Simulation summary

Formula & Symmetry & System & Method & Remark & Result & expt. \\
\hline
monoclinic Ga$_{4}$Al$_{2}$P$_{3}$SbAs$_{2}$ & #8 & - & DFT (PBEsol) & - & direction-averaged hole mass m$_{h}$ (harmonic mean) 0.173 mₑ & - \\
orthorhombic SrZrAl$_{2}$Ge$_{2}$ & #44 & - & BLYP & doubtful: it includes the strain energy of another functional's geometry & enthalpy of formation -0.33 eV per atom & - \\
α-cristobalite SiO2 & P43212 & (100) surface, 5.0 Å film & MACE-MPA-0+D3(BJ) (machine-learned potential) & - & surface energy σ 0.85 J/m^2 & SiO2 (phase not stated): mean surface energy 0.287 J/m² (surface free energy in vacuo) \\
monoclinic Sc$_{2}$S$_{3}$ & #12 & (010) facet, 10.9 Å film & r2SCAN+rVV10 & - & VBM depth below vacuum 5.81 eV & - \\